crystal & symmetry & system & theory & perpendicular strain ε$_⊥$ along the (0001) normal [%] \\
\hline
HfN & P6$_3$/mmc & +0.5% biaxial strain in the (0001) plane & PBEsol & -0.221 \\
beta-Si$_3$N$_4$ & - & +0.8% biaxial strain in the (0001) plane & PBEsol & -0.324 \\
ordered WS$_{0.5}$Se$_{1.5}$ & P3m1 & +0.75% biaxial strain in the (0001) plane & PBE+D3(BJ) & -0.276 \\
LaY & P-6m2 & +2.4% biaxial strain in the (0001) plane & PBEsol & -1.502 \\
Mg$_4$Zn$_3$O$_7$ & R-3m & -1.2% biaxial strain in the (0001) plane & r2SCAN & 0.646 \\
WMoS$_3$Se & P3m1 & -1.5% biaxial strain in the (0001) plane & PBE+D3(BJ) & 0.519 \\
CeC$_3$O$_6$H$_3$ & R3m & -1% biaxial strain in the (0001) plane & PBEsol & 0.882 \\
ZrSnTe$_4$ & P3m1 & -0.8% biaxial strain in the (0001) plane & PBE+D3(BJ) & 0.646 \\